Simulation summary

* Co(CO) adsorbed on Si-terminated CoSi2(111) precovered with 2.7 Co per nm², A = 1.12 nm²: rev-vdW-DF2 d_min(Co–Si), adsorbate Co to surface Si 2.26 Å, shortest bond from adsorbate Co to surface Co 2.61 Å, Co–C bond distance in the adsorbate 1.76 Å, C–O bond distance in the adsorbate 1.16 Å
* Co(CO)3(NO) on the bare p(2×2)-reconstructed Si(100) surface with buckled dimers, adsorbed without dissociation, 0.85/nm²: r2SCAN+rVV10 d_min(Co_ads-Si_surf) 2.42 Å, d_min(C_ads-Si_surf) 1.99 Å, d_min(N_ads-Si_surf) 1.78 Å, d_min(O_ads-Si_surf) 1.72 Å, maximum adsorption-induced N–O bond length change 0.305 Å, maximum adsorption-induced Co–N bond length change 0.237 Å
* Co(CH2CHCH)(CO)3* on Co/Si-terminated CoSi(100) with Si* preadsorbed at 14.1 nm⁻², A = 1.56 nm²: rev-vdW-DF2 (remark: the surface itself rearranges; an adsorbed state may be short-lived) d_min(Co–Si), adsorbate Co to surface Si 2.29 Å, d_min(C–Si), adsorbate C to surface Si 1.88 Å, d_min(O–Si), adsorbate O to surface Si 1.67 Å, longest cobalt-carbon bond length in the adsorbate 2.30 Å, max. C-C bond length (adsorbate) 1.49 Å, longest carbon-oxygen bond length in the adsorbate 1.43 Å